rhombohedral Zn$_4$MgS$_4$Te in R3m, no. 160, Sb incorporated on the S sublattice (site 3 of 4), 1 in 16; GAM; calculated widest gap near the Fermi level 1.058 eV; calculated gap between filled and empty levels 0.000 eV